Calculated properties

amorphous HfO2 surface bearing 6.7 OH groups per nm², reaction O-H* + Hf(OiPr)4 → O-Hf(OiPr)3* + iPrOH (Hf(OiPr)4 = tetraisopropoxohafnium), surface cell area 2.39 nm², p = 10 Pa | transition-state theory on ωB97M-V//r2SCAN+rVV10 (remark: r2SCAN+rVV10 missed its lab check on sticking probabilities; one patch of a glass that a learned potential made) | Arrhenius activation energy of the reaction from the adsorbed state (250 °C) 0.81 eV | log10 of the rate constant of the reaction from the adsorbed state in s⁻¹ (250 °C) 5.0 | log10 of the reverse rate constant in s⁻¹ (250 °C) 12.0 | log10 of the reaction probability per collision (250 °C) 0.0
TiN(100) (clean surface), reaction LaCp3 → C15H14La* + H* (by C-H scission, on the surface's metal atoms; LaCp3 = tris(cyclopentadienyl)lanthanum) at a full inhibitor layer of aniline (bound by aniline → C6H6N* + ½ H2; 4.5 per nm²), less one molecule per cell,, A = 1.78 nm² per cell | rev-vdW-DF2//r2SCAN+rVV10 (remark: not checked against measurements) | transition-state energy (relative to the separated reactants) 0.27 eV | activation barrier (from the adsorbed state) 1.13 eV | shift of the transition-state energy by the inhibitor (inhibited less uninhibited surface, each at its best site) 0.07 eV
bare ruthenium(0001), H2O adsorbed on a full inhibitor layer of 1,3-dimethylimidazol-2-ylidene (bound by IMe → C5H7N2* + ½ H2; 3.8 per nm²), A = 1.57 nm² per cell | transition-state theory on optB88-vdW//r2SCAN+rVV10 (remark: r2SCAN+rVV10 missed its lab check on layers' densities and losses; may be too slow, as its settled product isn't used) | Arrhenius activation energy of molecular desorption (250 °C) 0.39 eV | log10 of the rate constant of molecular desorption in s⁻¹ (150 °C) 10.5 | log10 of the rate constant of molecular desorption in s⁻¹ (250 °C) 11.4 | log10 of the rate constant of molecular desorption in s⁻¹ (350 °C) 12.0 | log10 of the rate constant of molecular desorption in s⁻¹ (450 °C) 12.4
amorphous SiO2 with 4.1 OH per nm², reaction [C6H5O]* + MoO2Cl2 → Cl* + [C6H5O]MoO2Cl at a full inhibitor layer of phenol (bound by phenol + OH* → C6H5O* + H2O; 4.1 per nm²), 1.45 nm² cell, gas at 10 Pa | transition-state theory on optB88-vdW//r2SCAN+rVV10 (remark: not checked against measurements; one patch of a glass that a learned potential made; the slab has a lower form; with estimated vibrations) | Arrhenius activation energy of the reaction from the adsorbed state (400 °C) 2.21 eV | log10 of the rate constant of the reaction from the adsorbed state in s⁻¹ (400 °C) -4.1 | log10 of the reverse rate constant in s⁻¹ (400 °C) 4.4 | log10 of the rate constant of desorption of the gaseous product in s⁻¹ (400 °C) 12.6 | log10 of the reaction probability per collision (400 °C) -17.1